{"compound": "4H-SiC", "space_group": "P63mc", "system": "defect pair of C-site S and C-site S, 4H polytype, charge +1, spin 1/2, on the hexagonal site of C and the quasi-cubic site of C, about Cs symmetry, nucleus: Si with 3 C at 1.84 to 1.86 Å and 1 S at 2.29 Å, with the most spin", "method": "HSE06", "remark": "the isotropic part lacks core polarization", "²⁹Si isotropic hyperfine coupling constant [MHz]": -80.6, "²⁹Si dipolar hyperfine coupling T (A∥ = a_iso + 2T) [MHz]": -31.4}